Calculated properties

Zn4BeSe3Te2 (No. 44), (1 0 0)-oriented surface, 4.0-Å-thick slab
functional: PBEsol
EA: 3.26 eV

Ru2ScKO6 (No. 44), (1 0 0)-oriented surface, 11.3-Å-thick slab
functional: HSE06
remark: doubtful
EA: 4.96 eV

TiBaO3 (No. 12), (0 0 1)-oriented surface, 12.1-Å-thick slab
functional: PBEsol
EA: 2.90 eV
lab value: TiBaO3 (phase not stated): electron affinity = 3.82 eV (conduction band minimum relative to vacuum)

BiSnCuTe3 (No. 11), (1 1 0)-oriented surface, 7.7-Å-thick slab
functional: PBEsol
EA: 4.00 eV

BiSb3SeTe5, ultrathin sheet
functional: PBEsol+D3
remark: doubtful
EA: 4.43 eV

Cu2AgPSe4 (No. 121), (1 0 0)-oriented surface, 5.7-Å-thick slab
functional: LDA
EA: 3.90 eV

Cd2Hg2ZnTe5 (I-4m2), (100) surface, 4.5 Å film
functional: PBEsol
EA: 3.61 eV

NaSe (P63/mmc), (11-20) surface, 11.6 Å film
functional: HSE06
EA: 3.27 eV